transition-state theory on rev-vdW-DF2//r2SCAN+rVV10 predicts that the reaction Ta(NtBu)(NMe2)3 → C10H26N4Ta* + H* (by C-H scission; Ta(NtBu)(NMe2)3 = (tert-butylimido)tris(dimethylamido)tantalum) at a full inhibitor layer of aniline (bound by aniline → C6H6N* + ½ H2; 2.7 per nm²) on bare W(110) (1.48 nm² cell, gas at 10 Pa) (remark: not checked against measurements; an unconfirmed saddle; the inhibitors move aside, over an unknown barrier; with estimated vibrations) has an Arrhenius activation energy referenced to the adsorbed state at 250 °C of 0.97 eV, a decadic logarithm of the rate coefficient in s⁻¹ for reaction out of the adsorbed state at 250 °C of -0.2 and a log10 of the reactive sticking coefficient at 250 °C of -12.9.

transition-state theory on rev-vdW-DF2//r2SCAN+rVV10 gives the reaction Mo(NMe2)3* + H2 → MoH(NMe2)2* + HNMe2 on TiN(111), with a full layer of O in the places of the next N, and H on one O in three, carrying the product of O-H* + Mo(NMe2)4 → O-Mo(NMe2)3* + HNMe2 (10 Pa gas pressure, 0.93 nm² cell) (remark: not checked against measurements; the precursor's own reaction is doubtful) an Arrhenius activation energy referenced to the adsorbed state at 250 °C of 1.65 eV, a decadic logarithm of the rate coefficient in s⁻¹ for reaction out of the adsorbed state at 250 °C of -4.9, a log10 of the rate constant of the reverse reaction in s⁻¹ at 250 °C of 7.4 and a log10 of the reactive sticking coefficient at 250 °C of -17.7.

transition-state theory on r2SCAN+rVV10 predicts that the reaction HfCp2Me2 → C12H15Hf* + H* (by C-H scission; HfCp2Me2 = bis(cyclopentadienyl)dimethylhafnium) at a full inhibitor layer of aniline (bound by aniline → C6H6N* + ½ H2; 1.9 per nm²), less one molecule per cell, on bare Ru(0001) (1.57 nm² cell, gas at 10 Pa) (remark: not checked against measurements; with estimated vibrations) has an Arrhenius activation energy referenced to the adsorbed state at 250 °C of 0.57 eV, a base-10 logarithm of the Arrhenius A factor for reaction from the adsorbed precursor state in s⁻¹ at 250 °C of 13.1, a decadic logarithm of the rate coefficient in s⁻¹ for reaction out of the adsorbed state at 250 °C of 7.6, a log10 of the rate constant of the reverse reaction in s⁻¹ at 250 °C of 1.7 and a log10 of the reactive sticking coefficient at 250 °C of 0.0.

transition-state theory on rev-vdW-DF2//r2SCAN+rVV10 predicts that the reaction O-H* + Ru(tmm)(CO)3 → O-Ru(CO)3(tmm·H)* (Ru(tmm)(CO)3 = tricarbonyl(trimethylenemethane)ruthenium) at a full inhibitor layer of ethanol (bound by EtOH + OH* → C2H5O* + H2O; 3.4 per nm²), less one molecule per cell, on amorphous MoO3, OH coverage 4.1 nm⁻² (native MoOx model) (10 Pa gas pressure, 1.46 nm² cell) (remark: not checked against measurements; a higher saddle may lie on the way; a structure isn't fully relaxed; from a constrained structure, not a true saddle; one patch of a glass that a learned potential made; with estimated vibrations) has an Arrhenius activation energy referenced to the adsorbed state at 250 °C of 0.60 eV, a decadic logarithm of the rate coefficient in s⁻¹ for reaction out of the adsorbed state at 250 °C of 7.4, a log10 of the rate constant of the reverse reaction in s⁻¹ at 250 °C of 3.5 and a log₁₀ of the forward reaction rate per surface site (s⁻¹) at 250 °C, back reaction ignored of -1.6.

transition-state theory on r2SCAN+rVV10 predicts that the reaction N-H* + Hf(NMe2)4 → N-Hf(NMe2)3* + HNMe2 (Hf(NMe2)4 = tetrakis(dimethylamido)hafnium) at a full inhibitor layer of pinacolborane (bound by HBpin + H* → BC6H12O2* + H2; 1.7 per nm²) on amorphous Si3N4 with 4.3 NH2 and 4.3 NH per nm² (1.16 nm² cell, gas at 10 Pa) (remark: not checked against measurements; its edge-sharing tetrahedra may be unusually reactive; one patch of a glass that a learned potential made; the slab has a lower form; with estimated vibrations) has an Arrhenius activation energy referenced to the adsorbed state at 250 °C of 1.30 eV, a base-10 logarithm of the Arrhenius A factor for reaction from the adsorbed precursor state in s⁻¹ at 250 °C of 7.0, a decadic logarithm of the rate coefficient in s⁻¹ for reaction out of the adsorbed state at 250 °C of -5.6, a log10 of the rate constant of the reverse reaction in s⁻¹ at 250 °C of 10.9 and a log10 of the reactive sticking coefficient at 250 °C of -17.5.

transition-state theory on ωB97M-V//r2SCAN+rVV10 gives the reaction O-H* + HfCp(NMe2)3 → O-Hf(C5H5)(NMe2)2* + HNMe2 (HfCp(NMe2)3 = (cyclopentadienyl)tris(dimethylamido)hafnium) at a full inhibitor layer of trimethoxy(phenyl)silane (bound by SiPh(OMe)3 + H* → SiC8H11O2* + CH4O; 2.5 per nm²), less one molecule per cell, on amorphous HfO2 film surface with an areal OH density of 6.7/nm² (10 Pa gas pressure, 1.19 nm² cell) (remark: not checked against measurements; a surface atom is drawn up, over an unknown barrier; an unconfirmed saddle; one patch of a glass that a learned potential made; the reference layer relaxed to a lower form; the top may be a constrained point on the way into the layer; with estimated vibrations) an Arrhenius activation energy referenced to the adsorbed state at 250 °C of 1.35 eV, a decadic logarithm of the rate coefficient in s⁻¹ for reaction out of the adsorbed state at 250 °C of -2.3, a log10 of the rate constant of the reverse reaction in s⁻¹ at 250 °C of 6.4 and a log10 of the reactive sticking coefficient at 250 °C of -10.4.

transition-state theory on optB88-vdW//r2SCAN+rVV10 predicts that the reaction Hf(OiPr)4 → C12H27HfO4* + H* (by C-H scission; Hf(OiPr)4 = tetraisopropoxohafnium) on Co (0001), bare (10 Pa gas pressure, 1.47 nm² cell) (remark: r2SCAN+rVV10 missed its lab check on sticking probabilities; with estimated vibrations) has an Arrhenius activation energy referenced to the adsorbed state at 250 °C of 0.77 eV, a decadic logarithm of the rate coefficient in s⁻¹ for reaction out of the adsorbed state at 250 °C of 5.9, a log10 of the rate constant of the reverse reaction in s⁻¹ at 250 °C of 8.1 and a log10 of the reactive sticking coefficient at 250 °C of 0.0.

transition-state theory on r2SCAN+rVV10 predicts that the reaction HfCp(NMe2)3 → C11H22HfN3* + H* (by C-H scission; HfCp(NMe2)3 = (cyclopentadienyl)tris(dimethylamido)hafnium) at a full inhibitor layer of (dimethylamino)dimethyl(octyl)silane (bound by SiMe2(nOct)(NMe2) → SiC12H28N* + ½ H2; 1.3 per nm²) on Cu (111), bare (10 Pa gas pressure, 1.48 nm² cell) (remark: not checked against measurements; the inhibitors move aside, over an unknown barrier; with estimated vibrations) has an Arrhenius activation energy referenced to the adsorbed state at 250 °C of 1.27 eV, a base-10 logarithm of the Arrhenius A factor for reaction from the adsorbed precursor state in s⁻¹ at 250 °C of 12.7, a decadic logarithm of the rate coefficient in s⁻¹ for reaction out of the adsorbed state at 250 °C of 0.5 and a log10 of the reactive sticking coefficient at 250 °C of -12.3.

transition-state theory on rev-vdW-DF2//r2SCAN+rVV10 gives the reaction O-H* + RuCp2 → O-Ru(C5H5)* + CpH (RuCp2 = bis(cyclopentadienyl)ruthenium) on (0001)-oriented 4H-SiC whose topmost Si atoms each carry one OH (10 Pa gas pressure, 0.98 nm² cell) (remark: this method missed its lab check on sticking probabilities; a lower path may exist; on the hexagonally stacked one of this polytype's two terraces) an Arrhenius activation energy referenced to the adsorbed state at 250 °C of 2.89 eV, a decadic logarithm of the rate coefficient in s⁻¹ for reaction out of the adsorbed state at 250 °C of -15.4, a log10 of the rate constant of the reverse reaction in s⁻¹ at 250 °C of -0.5 and a log10 of the reactive sticking coefficient at 250 °C of -28.4.

transition-state theory on ωB97M-V//r2SCAN+rVV10 gives the reaction [C9H17N2]* + Ru(tmm)(CO)3 → [C9H17N2]Ru(tmm)(CO)2* + CO (Ru(tmm)(CO)3 = tricarbonyl(trimethylenemethane)ruthenium) at a full inhibitor layer of 1,3-diisopropylimidazol-2-ylidene (bound by IiPr + H* → C9H17N2*; 0.7 per nm²) on methyl-terminated amorphous SiO2 with residual OH (2.8 Si-CH3 and 1.4 OH per nm²), a model of SiOCH (10 Pa gas pressure, 1.45 nm² cell) (remark: not checked against measurements; a higher saddle may lie on the way; an upper limit; from a constrained structure, not a true saddle; one patch of a glass that a learned potential made; the slab may have a lower form; with estimated vibrations) an Arrhenius activation energy referenced to the adsorbed state at 250 °C of 2.47 eV, a decadic logarithm of the rate coefficient in s⁻¹ for reaction out of the adsorbed state at 250 °C of -10.7 and a log10 of the reactive sticking coefficient at 250 °C of -23.5.

transition-state theory on ωB97M-V//r2SCAN+rVV10 predicts that the reaction Hf(OtBu)4 → Hf(OtBu)3* + OtBu* (Hf(OtBu)4 = tetrakis(tert-butoxo)hafnium) on amorphous Al2O3 with a surface F density of 7.2 nm⁻² (10 Pa gas pressure, 2.22 nm² cell) (remark: r2SCAN+rVV10 missed its lab check on sticking probabilities; a higher saddle may lie on the way; an unconfirmed saddle; includes a rearrangement of the surface; one patch of a glass that a learned potential made; the slab has a lower form; with estimated vibrations) has an Arrhenius activation energy referenced to the adsorbed state at 250 °C of 0.25 eV and a decadic logarithm of the rate coefficient in s⁻¹ for reaction out of the adsorbed state at 250 °C of 12.3.

transition-state theory on ωB97M-V//r2SCAN+rVV10 gives the reaction Ge-H* + PH2(tBu) → Ge-PH(tBu)* + H2 (PH2(tBu) = (tert-butyl)phosphine) on germanium (100) surface, 2×1 dimer reconstruction, with one hydrogen atom on each dimer atom (10 Pa gas pressure, 1.28 nm² cell) (remark: r2SCAN+rVV10 missed its lab check on sticking probabilities; with estimated vibrations) an Arrhenius activation energy referenced to the adsorbed state at 250 °C of 2.32 eV, a decadic logarithm of the rate coefficient in s⁻¹ for reaction out of the adsorbed state at 250 °C of -10.5, a log10 of the rate constant of the reverse reaction in s⁻¹ at 250 °C of -10.3 and a log10 of the reactive sticking coefficient at 250 °C of -23.4.

transition-state theory on rev-vdW-DF2//r2SCAN+rVV10 predicts that the reaction MoCl5 → MoCl4* + Cl* at a full inhibitor layer of aniline (bound by aniline + OH* → C6H6N* + H2O; 4.9 per nm²), less one molecule per cell, on hydroxylated wurtzite ZnO(0001), with 5.6 bridging OH per nm² (1.44 nm² cell, gas at 10 Pa) (remark: not checked against measurements; from a constrained structure, not a true saddle; the adsorbed precursor is ionized, so this holds only at about one per cell; the inhibitors move aside, over an unknown barrier; the polar slab has an unscreened field; the top may be a constrained point on the way into the layer; the top of the way in, as none of the reaction's own was located; with estimated vibrations) has an Arrhenius activation energy referenced to the adsorbed state at 400 °C of 0.70 eV, a decadic logarithm of the rate coefficient in s⁻¹ for reaction out of the adsorbed state at 400 °C of 7.0 and a log₁₀ of the forward reaction rate per surface site (s⁻¹) at 400 °C, back reaction ignored of -0.4.

transition-state theory on ωB97M-V//r2SCAN+rVV10 gives the reaction Ru(tmm)(CO)3 → RuC7H6O3* (in which the surface's O-H bond parts; Ru(tmm)(CO)3 = tricarbonyl(trimethylenemethane)ruthenium) at a full inhibitor layer of aniline (bound by aniline + OH* → C6H6N* + H2O; 3.3 per nm²), less one molecule per cell, on OH-terminated hexagonal La2O3(0001) at a coverage of 10.0 OH nm⁻² (10 Pa gas pressure, 1.20 nm² cell) (remark: not checked against measurements; the slab has a lower form; the surface has many forms, and lower ones may exist; with estimated vibrations) an Arrhenius activation energy referenced to the adsorbed state at 250 °C of 1.15 eV, a decadic logarithm of the rate coefficient in s⁻¹ for reaction out of the adsorbed state at 250 °C of 1.3 and a log₁₀ of the forward reaction rate per surface site (s⁻¹) at 250 °C, back reaction ignored of -4.3.

transition-state theory on r2SCAN+rVV10 gives the reaction MoO2Cl2 → MoOCl2* + O* at a full inhibitor layer of butanethiol (bound by BuSH → C4H9S* + ½ H2; 5.0 per nm²), less one molecule per cell, on molybdenum (110) surface with an ordered (2×1) oxygen adlayer in three-fold hollows at half-monolayer coverage (10 Pa gas pressure, 1.82 nm² cell) (remark: not checked against measurements; from a constrained structure, not a true saddle; the inhibitors move aside, over an unknown barrier; the reference layer relaxed to a lower form; the top may be a constrained point on the way into the layer; with estimated vibrations) an Arrhenius activation energy referenced to the adsorbed state at 400 °C of 0.45 eV, a base-10 logarithm of the Arrhenius A factor for reaction from the adsorbed precursor state in s⁻¹ at 400 °C of 11.8, a decadic logarithm of the rate coefficient in s⁻¹ for reaction out of the adsorbed state at 400 °C of 8.5, a log10 of the rate constant of the reverse reaction in s⁻¹ at 400 °C of 2.0 and a log₁₀ of the forward reaction rate per surface site (s⁻¹) at 400 °C, back reaction ignored of 0.1.

transition-state theory on rev-vdW-DF2//r2SCAN+rVV10 gives the reaction O-H* + MoO2Cl2 → O-MoO2Cl* + HCl at a full inhibitor layer of 3-hexyne (bound by hexyne + H* → C6H11*; 2.7 per nm²) on amorphous WO3 with 4.1 OH per nm² (a model of tungsten's native oxide) (1.46 nm² cell, gas at 10 Pa) (remark: not checked against measurements; from a constrained structure, not a true saddle; one patch of a glass that a learned potential made; with estimated vibrations) an Arrhenius activation energy referenced to the adsorbed state at 400 °C of 1.64 eV, a decadic logarithm of the rate coefficient in s⁻¹ for reaction out of the adsorbed state at 400 °C of -0.5, a log10 of the rate constant of the reverse reaction in s⁻¹ at 400 °C of 8.3 and a log10 of the reactive sticking coefficient at 400 °C of -14.7.

transition-state theory on optB88-vdW//r2SCAN+rVV10 predicts that the reaction [C4H9S]* + MoCl5 → Cl* + [C4H9S]MoCl4 at a full inhibitor layer of butanethiol (bound by BuSH → C4H9S* + H*; 4.4 per nm²) on adsorbate-free (010) face of NiSi (Miller indices referred to the Pnma cell with b shortest) (10 Pa gas pressure, 1.13 nm² cell) (remark: not checked against measurements; each molecule is taken to wait as the bound ion; from a constrained structure, not a true saddle; the adsorbed precursor is ionized, so this holds only at about one per cell; the products lie above the transition state; the slab has a lower form; with estimated vibrations) has an Arrhenius activation energy referenced to the adsorbed state at 400 °C of 1.41 eV and a decadic logarithm of the rate coefficient in s⁻¹ for reaction out of the adsorbed state at 400 °C of 2.0.

transition-state theory on r2SCAN+rVV10 gives the reaction Si-H* + MoCl5 → Si-Cl* + MoHCl4 at a full inhibitor layer of (dimethylamino)trimethylsilane (bound by SiMe3(NMe2) + H* → SiC3H9* + C2H7N; 3.4 per nm²), less one molecule per cell, on Si(100)(2×1) saturated with one OH/H pair per dimer (all OH on one side of the row) (10 Pa gas pressure, 1.18 nm² cell) (remark: not checked against measurements; an electron may have moved between the precursor and the surface; an unconfirmed saddle; with estimated vibrations) an Arrhenius activation energy referenced to the adsorbed state at 400 °C of 1.45 eV, a base-10 logarithm of the Arrhenius A factor for reaction from the adsorbed precursor state in s⁻¹ at 400 °C of 12.3 and a decadic logarithm of the rate coefficient in s⁻¹ for reaction out of the adsorbed state at 400 °C of 1.5.

transition-state theory on optB88-vdW//r2SCAN+rVV10 predicts that the reaction Ru(tmm)(CO)3 → C7H5O3Ru* + H* (by C-H scission; Ru(tmm)(CO)3 = tricarbonyl(trimethylenemethane)ruthenium) on Ta (110), bare (10 Pa gas pressure, 1.23 nm² cell) (remark: r2SCAN+rVV10 missed its lab check on sticking probabilities; the adsorbed molecule has a nearly broken bond) has an Arrhenius activation energy referenced to the adsorbed state at 250 °C of 0.50 eV and a decadic logarithm of the rate coefficient in s⁻¹ for reaction out of the adsorbed state at 250 °C of 8.4.